{"formula": "Bi2Sn2S5", "sg": "P-3m1", "xc": "HSE06", "calculated E_g (direct) [eV]": 0.81, "calculated band-gap energy (incl. SOC) [eV]": 0.31, "calculated smallest direct gap including spin–orbit coupling (SOC) [eV]": 0.49}
{"formula": "ScGaAl intermetallic", "sg": "Pnma, No. 62", "xc": "r2SCAN", "shortest Ga–Al distance [Å]": 2.54, "shortest Sc–Ga distance [Å]": 2.83}
{"formula": "manganese tin oxide (MnSnO3)", "sg": "R-3c, No. 167", "xc": "r²SCAN+U", "calculated E_g (direct) [eV]": 1.64, "calculated band-gap energy (incl. SOC) [eV]": 1.63}
{"formula": "yttrium zirconium nickel arsenide (Y5Zr3Ni16As12)", "sg": "P-62m, No. 189", "xc": "r2SCAN", "formation energy from the elements [eV atom⁻¹]": -0.89}